First-principles data

PBEsol gives Ga4Mn2Sc (space group #139) a density of states within about 0.4 eV of the Fermi level of 0.584 states/eV per atom, a spin polarisation near the Fermi level of 5.81 % and a largest spin moment on one atom of 2.047 μB. TASK predicts that AgAlLiSe4Sr (space group #5) has a density of states within about 0.4 eV of the Fermi level of 0.321 states/eV per atom. r2SCAN gives iron-site iridium in CsCl-type iron monoaluminide (on 1 of 16 sublattice sites) (remark: doubtful) a density of states within about 0.4 eV of the Fermi level of 0.715 states/eV per atom, a spin polarisation near the Fermi level of -58.50 %, a net spin moment of the cell of 17.03 μB and a largest spin moment on one atom of 2.111 μB. PBEsol predicts that neutral antimony on the hafnium site (15-fold site) in Hf10PtSb5 (space group #5) (supercell of 32 atoms) has a density of states within about 0.4 eV of the Fermi level of 0.652 states/eV per atom. r2SCAN+SOC predicts that neutral interstitial titanium in AlC3HfTi5 (space group #160) (supercell of 40 atoms) has a density of states within about 0.4 eV of the Fermi level of 0.501 states/eV per atom. PBEsol predicts that neutral magnesium on the cobalt site (site 3 of 4) in Co8HfMg3 (space group #156) (supercell of 36 atoms) has a density of states within about 0.4 eV of the Fermi level of 1.102 states/eV per atom, a spin polarisation near the Fermi level of -38.99 %, a net spin moment of the cell of 23.12 μB and a largest spin moment on one atom of 1.262 μB. PBEsol gives neutral phosphorus on the cobalt site in BaCo2O8P2 (space group #148) (supercell of 52 atoms) a density of states within about 0.4 eV of the Fermi level of 0.240 states/eV per atom, a spin polarisation near the Fermi level of -99.95 %, a net spin moment of the cell of 20 μB and a largest spin moment on one atom of 2.505 μB. PBEsol predicts that a neutral barium monovacancy in BaBi3Pd2 (space group #166) (supercell of 24 atoms) has a density of states within about 0.4 eV of the Fermi level of 0.491 states/eV per atom. HSE06 gives a neutral silicon monovacancy (5-fold site) in AlCa2Rh4Si3 (space group #115) (supercell of 40 atoms) a density of states within about 0.4 eV of the Fermi level of 0.318 states/eV per atom. TM gives Mo substituting for V in a sheet of VSe5 (1 in 6) (remark: doubtful) a density of states within about 0.4 eV of the Fermi level of 0.274 states/eV per atom. rev-vdW-DF2 predicts that Hf4RhAu (space group P4/mmm) has a density of states within about 0.4 eV of the Fermi level of 0.608 states/eV per atom. vdW-DF2 gives Sb substituting for Si in ScCu2Si (space group Cmcm) (1 in 8) a density of states within about 0.4 eV of the Fermi level of 0.420 states/eV per atom.